Boltzmann equation in r2SCAN+rVV10 predicts that Be4SeS3 [No. 215] (temperature: 300) has an isotropically averaged lattice contribution to the thermal conductivity at 300 K (vdW-corrected r2SCAN) of 73.9 W/m·K, a worst-direction phonon thermal conductivity kph at 300 K (Boltzmann transport, r2SCAN) of 73.95 W/m·K, a highest-to-lowest directional ratio of lattice thermal conductivity κl at 300 K obtained by solving the BTE with r2SCAN force constants of 1.00, a mean phonon Γ/ω at 300 K (r2SCAN BTE) of 0.31 % and an off-diagonal fraction κOD/κL at 300 K (BTE, r2SCAN) of 0.47 %.